Task: estimate the DFT-LDA result for Ni (I4/mmm) (at 4 GPa) (remark: doubtful).
Answer: magnetic moment per atom 0.57 μ_B/atom
As measured, Ni (fcc, Fm-3m) at ambient pressure has a saturation moment per atom of 0.606 μB (0 K).

Task: estimate the r2SCAN+rVV10 result for Mo1 O6 W1 (Amm2).
Answer: average electron effective mass 0.49 m0

Task: estimate the GGA-PBEsol result for C1 Ru1 S1 (Pmn21).
Answer: density of states within about 0.2 eV of the Fermi energy 0.212 states/eV per atom

Q: What does PET-MAD-S 1.6 (machine-learned potential) give for TaNbP2 (P-6m2) (remark: without LO-TO splitting)?
A: The ω_max(Γ) is 413 cm⁻¹.